Within optB88-vdW, 3R-NbSe$_2$ (uniaxial ε_[11$\bar{2}$0] = -1.5%, ε$_⊥$ = 0) is found to have a lowest zone-centre optic mode frequency (negative when imaginary) of 127.4 cm^-1.
Hf3ZrMo2N6 (P-6m2) was studied in r²SCAN, where its ΔE$_f$ equals -1.24 eV per atom.
ordered Mg$_{0.25}$Hg$_{0.75}$S (C2/m, No. 12) was studied in LDA, where its calculated E$_g$ equals 0.53 eV.
Within rVV10, Hf$_2$Pt$_2$Se$_7$Te (Pm, No. 6) is found to have a density of states within about 0.4 eV of the Fermi energy of 0.218 states/eV per atom.
Within PBEsol, GaAl3BAs5 (R3m) (remark: doubtful: the gap is so narrow that the bands may be inverted) is found to have a m$_e$* of 0.08 mₑ.
Within PBEsol, Sc$_4$Zn$_3$Si (R$\bar{3}$m, No. 166) is found to have a density of states within about 0.2 eV of the Fermi energy of 0.683 states/eV per atom, a Hill-averaged shear modulus G$_H$ of 48.66 GPa, an E$_{VRH}$ of 123.3 GPa, an elastic stiffness constant C$_{11}$ of 175.4 GPa, an elastic stiffness constant C$_{12}$ of 54.73 GPa and an elastic stiffness constant C$_{13}$ of 34.97 GPa.
Lu2Ti2O7 (C2/m) was studied in TASK (remark: doubtful), where its harmonic average of the effective mass of holes over crystal directions equals 1.428 mₑ.
Within r²SCAN, MgGa$_2$Ge (P4/mmm, No. 123) (remark: doubtful: it relaxed to a cell whose proportions differ from the given one's by over 8%) is found to have an elastic stiffness constant C$_{13}$ of 45.03 GPa, an elastic stiffness constant C$_{33}$ of 76.68 GPa, an elastic stiffness constant C$_{44}$ of 4.58 GPa, a polarization-averaged intraband plasma energy of 10.22 eV, an unscreened plasma energy in the basal plane of 9.498 eV and an unscreened plasma frequency along c of 11.52 eV.